Simulation summary

[DFT (PBE)] (001) orthorhombic Co3Ir2 surface (Immm), d_slab = 19.4 Å: magnetic moment = 1.07 μB per atom
[LAK] 2H-barium cobaltate (P63/mmc): magnetic moment = 0.20 μB per atom